DFT results

## In2Al3P4As (space group R3m)
TPSS results
calculated maximum gap around the Fermi energy: 1.433 eV
calculated ε(lowest unoccupied) − ε(highest occupied): 1.433 eV

## tetragonal Ti2CN (space group I41/amd, tetragonal)
LAK results
near-Fermi-level density of states (DOS, window half-width ≈ 0.4 eV): 0.283 states/eV per atom

## orthorhombic TiVO4 (space group Cmmm, orthorhombic), (010) surface, 6.6 Å thin film
GGA-PBE results
remark: doubtful: the gap is so narrow that the bands may be crossed or inverted
calculated electronic band gap: 0.0 eV

## tetragonal ordered CsSn0.5Ge0.5Cl3 (space group P4/mmm, tetragonal)
PET-OMat-S (machine-learned potential) results
V/N: 33 Å³ per atom

## orthorhombic CoFe (space group Imma, orthorhombic)
GGA-PBEsol results
unit-cell parameter a: 2.786 Å
b: 3.954 Å
c-axis lattice parameter: 7.942 Å
volumetric mass density: 8.714 g/cm3
average distance from each atom to its closest neighbor: 2.414 Å
shortest interatomic distance: 2.414 Å
measured: CoFe (phase not stated): density 8.3 g/cm³ (Permendur, nominal 50% Co)

## Ge2PbC3 (space group P3m1), neutral Pb-on-Ge antisite (site 2 of 2), 24-atom cell
r²SCAN results
near-Fermi-level density of states (DOS, window half-width ≈ 0.4 eV): 0.124 states/eV per atom

## trigonal Pb3SeTe2 (space group P-3m1, trigonal), (10-10) surface, 3.9 Å thin film
GGA-PBEsol results
average distance from each atom to its closest neighbor: 2.899 Å
slab thickness d between the centres of the outermost atoms: 2.297 Å
shortest interatomic distance: 2.841 Å

## orthorhombic HfNb3N4 (space group Imm2, orthorhombic), (100) surface, 7.5 Å thin film
r²SCAN results
E_vac − EF: 4.0 eV